[DFT (PBEsol)] CuAl2 (I4/mcm), randomly placed interstitial B atoms, 6.2 per 100 lattice sites (remark: the interstitials may not be on their most stable site): typical B–B NN distance = 3.61 Å, typical nearest-neighbor distance from B to Cu = 2.25 Å, typical nearest-neighbor distance from B to Al = 2.09 Å, typical Cu–Cu NN distance = 2.44 Å, typical nearest-neighbor distance from Cu to Al = 2.50 Å, typical Al–Al NN distance = 2.72 Å